Calculated properties

Ca3SnS4 [P4/mmm] by TASK => directionally averaged hole effective mass (harmonic mean) 0.121 m_e
BeMg3Se4 [I-42m] by LAK => directionally averaged hole effective mass (harmonic mean) 0.565 m_e